First-principles data

AFQMC on cohesion (against r²SCAN) predicts that Be2PN3 (Cmc21) has an AFQMC correction to the cohesive energy of -0.02 eV per atom.
r²SCAN gives Ni3Pd4 (I4/mmm) a density of 10.80 g/cm^3, a signed distance to the hull of all other phases (positive above) of 33 meV atom⁻¹, a cohesion energy of 4.32 eV per atom and a D(EF) of 1.10 per eV per atom.
When BaCu2S2 (Pnma) is measured, the band gap is 2.3 eV (α). HSE06, with r²SCAN's spin-orbit correction predicts that BaCu2S2 (Pnma) has a calculated energy gap of the cell's light-absorbing material of 2.07 eV.
r²SCAN gives YFe3Si2 (P63/mmc) a bulk modulus K of 124 GPa.
r²SCAN predicts that CaMgRh2O5 (Pnma) has a density of 6.05 g/cm^3, a signed distance to the hull of all other phases (positive above) of 31 meV atom⁻¹ and a cohesion energy of 5.13 eV per atom.
r²SCAN gives BaCr2O4 (Fd-3m) an E_form of -2.4 eV per atom.
r²SCAN+rVV10 predicts that LaVS4 (P-1) has an E_form of -1.6 eV per atom.
r²SCAN predicts that Mn4SiSe2 (I4/mmm) has a rigidity modulus of 17 GPa and a modulus of elasticity of 40 GPa.